| formula | space group | functional | distance to the convex hull [meV atom⁻¹] | E_coh per atom [eV/atom] | crystal density [g/cm^3] |
|---|---|---|---|---|---|
| C14H13NO2 | P-1 | r2SCAN+rVV10 | 152 | 5.14 | 1.37 |